Simulation summary

When Pd13Te3 (Fd-3m) is calculated with phonons alone in r2SCAN, at 300 K, the electron mean free path λ at room temperature (r2SCAN) is 3.6 nm.

We ran HSE06 on ZnMo2O7 (P2_1) and found that its theoretical E_g is 4.86 eV.

We ran r2SCANh on CdGaSbS (Pca21) and found that its ε(0) is 11.5.

We ran GW (G0W0 from HSE06) on DyAsTe (Pnma) (start: HSE06) (remark: 4f levels left out) and found that its theoretical E_g is 0.69 eV.

When Gd3ScO6 (Ia-3) (temperature: 300) is calculated with Boltzmann equation in PET-OMat, on a structure that the potential relaxed and DFT didn't, the mode-averaged relative phonon linewidth ⟨Γ/ω⟩ (MLFF + BTE, 300 K) is 2.95 %, the off-diagonal fraction κ_OD/κ_L at room temperature (phonon Boltzmann transport, MLFF) is 12.02 %, the fractional four-phonon scattering rate Γ_4/Γ_tot of heat-carrying phonons at room temperature from the Boltzmann transport equation (BTE) using an ML interatomic potential is 3.2 % and the mean free path above which phonons carry half of the heat at room temperature (Boltzmann transport, machine-learned potential) is 61.7 nm.

We ran r2SCAN+rVV10 on BaPd2As2 (I4/mmm) and found that its formation enthalpy is -0.87 eV atom⁻¹.

When Al2TeSe2 (I4_1md) is calculated with the Bethe-Salpeter equation (on r2SCAN's bands), the BSE-calculated electron–hole binding energy of the lowest-lying spin-singlet exciton is 0.383 eV, the singlet–triplet exchange splitting of the lowest exciton is 271.1 meV, the lowest bright exciton oscillator strength for optimally polarised light is 2.0 per nm³, the total oscillator strength of the lowest bright exciton is 1.36 per nm³, the energy of the first non-dark singlet exciton relative to the lowest singlet is 0.000 meV and the energy of the first bright exciton relative to the lowest singlet exciton is 154 meV.

When CaLa2Bi2 (I4/mmm) is calculated with r2SCAN, the color coordinate difference a* − b* is 1.4.

We ran r2SCAN+rVV10 on GaAlS3 (Cc) and found that its magnetic moment is 0.00 μB per atom.

When the (22-1) surface of Pd4AuB (C2/c) is calculated with r2SCAN, the E_surf is 1.43 J m-2.

When Rb2PbO3 (Cmc2_1) is calculated with HSE06, with r2SCAN's spin-orbit correction, the theoretical photodiode band gap is 2.74 eV.

When La2Sn2O7 pyrochlore is calculated with HSE06, the theoretical direct gap E_g^dir is 4.48 eV, the density ρ is 6.80 g/cm3 and the E_hull (compound itself excluded from the hull) is -112 meV/atom. In the lab, it shows an optical gap of 3.93 eV (cubic, hydrothermal powder, 13 nm crystallites, from absorption edge, UV-vis diffuse reflectance).

We ran r2SCAN on Tc2Si (I4/mmm) and found that its hardening of the highest Raman-active phonon for 1% linear compression is 16.9 cm⁻¹.

When perovskite LaInO3 is calculated with HSE06, the theoretical E_g is 4.34 eV.

When BaCdGa4O8 (P-31m) is calculated with HSEsol, the formation enthalpy is -2.07 eV atom⁻¹.

When a (10-10)-oriented Mo9Se11 surface (P6_3/m) is calculated with r2SCAN, the E_surf is 0.27 J m-2.

We ran r2SCAN on CdSiAsP (I212121) and found that its density ρ is 4.55 g/cm3, its E_hull (compound itself excluded from the hull) is 6 meV/atom and its cohesion energy is 3.24 eV atom⁻¹.

We ran r2SCAN+rVV10 on BaAg2GeS4 (I-42m) and found that its formation enthalpy is -0.94 eV atom⁻¹.

We ran r2SCAN, from the optical spectrum on Ta3VO8 (Cm) and found that its plasma frequency of the conduction electrons is 2.02 eV.

When Pa2ZnAl3 (P6_3/mmc) is calculated with r2SCAN, the hyperbolic window width ΔE is 0.00 eV, the CIE 1976 a,b chroma is 3, the CIE 1976 lightness (L*) is 81, the a* is 2, the CIELAB yellow-blue coordinate b* is 2 and the lowest principal plasma energy is 2.94 eV.

We ran r2SCAN on Nb2MoRu (Fm-3m) and found that its minimum eigenvalue of the electron-phonon resistivity tensor ρ_e-ph at room temperature is 11.35 μΩ-cm.

We ran HSE06 on Ga4GeSb2Te (I-4) and found that its theoretical direct gap E_g^dir is 1.00 eV.

When Gd2W4O15 (P2_1/c) is calculated with r2SCAN+U (remark: without scattering by spins), the κ_L along a at room temperature (BTE, r2SCAN+U) is 1.17 W m⁻¹ K⁻¹, the κ_lat,b (300 K, BTE, r²SCAN+U) is 1.14 W m⁻¹ K⁻¹, the κ_ph ∥ c (300 K, BTE, r2SCAN with Hubbard U) is 0.83 W m⁻¹ K⁻¹, the maximum directional κ_L at room temperature from the r2SCAN+U phonon Boltzmann transport equation is 1.17 W m⁻¹ K⁻¹ and the average κ_L at room temperature without isotope scattering (r2SCAN+U, phonon BTE) is 1.04 W m⁻¹ K⁻¹.

We ran PBEsol, with the gap widened to HSE06's on AgAl3As2Se2 (P-4m2) and found that its ε_∞ (scissor-corrected to the HSE06 gap) is 6.9 and its static dielectric constant ε_0 with a scissor correction to the HSE06 gap is 9.1.